NaPd3H2 (No. 65) / r2SCAN / ρ: 8.36 g cm⁻³ / decomposition energy (negative if stable): 4 meV atom⁻¹ / cohesion energy: 3.20 eV atom⁻¹ / density of states at the Fermi energy: 0.24 per eV per atom